DFT results

## Sr₄Bi₂O₉ in P2₁/c, no. 14, La(Sr) center, site 4e at 0.16 0.0 0.67, in equilibrium with the phases into which the crystal would decompose
r²SCAN with HSE06 band edges results
remark: further charges may be stable
formation energy with Fermi level at valence band top (charge +1): -1.99 eV

## BiCdS₂Br in C2/m, no. 12, Br(S) center, site 4i at 0.08 0 0.76, in the growth that favours it most
r²SCAN with HSE06 band edges results
formation energy with Fermi level at valence band top (charge +1): -1.25 eV
formation energy with Fermi level at valence band top (charge -1): 3.53 eV

## KNa₂BO₃ in Pmmn, no. 59, Pm(Na) center, in the growth that favours it most
r²SCAN with HSE06 band edges results
remark: further charges may be stable
formation energy with Fermi level at valence band top (charge +2): -3.88 eV
formation energy with Fermi level at valence band top (charge +1): -0.40 eV
formation energy with Fermi level at valence band top (charge 0): 3.99 eV

## CaAl2SiO6 in Cc, Al on Ca's site, in the growth that favours it most
r²SCAN with HSE06 band edges results
formation energy with Fermi level at valence band top (charge +1): -1.85 eV
formation energy with Fermi level at valence band top (charge 0): 3.13 eV
formation energy with Fermi level at valence band top (charge -1): 8.93 eV

## CaSnF₆ in R-3, no. 148, Fᵢ center, in the growth that favours it most
r²SCAN with HSE06 band edges results
formation energy with Fermi level at valence band top (charge +1): 0.62 eV
formation energy with Fermi level at valence band top (charge 0): 1.90 eV
formation energy with Fermi level at valence band top (charge -1): 4.86 eV

## Ca4(CN2)N2 in Pnma, Mg on Ca's site, site 4c at 0.11 0.25 0.17, in the growth that favours it most
r²SCAN with HSE06 band edges results
formation energy with Fermi level at valence band top (charge 0): 0.10 eV

## CaIn₂P₂ in P6₃/mmc, no. 194, Hᵢ center, in the growth that favours it most
r²SCAN with HSE06 band edges results
remark: further charges may be stable
formation energy with Fermi level at valence band top (charge +1): 1.41 eV
formation energy with Fermi level at valence band top (charge -1): 2.33 eV

## Na5Pr4Si4O16F in I-4, Cl on O's site, site 8g at 0.11 0.38 0.03, in the growth that favours it most
r²SCAN with HSE06 band edges results
formation energy with Fermi level at valence band top (charge +1): -2.03 eV
formation energy with Fermi level at valence band top (charge 0): 3.14 eV
formation energy with Fermi level at valence band top (charge -1): 7.99 eV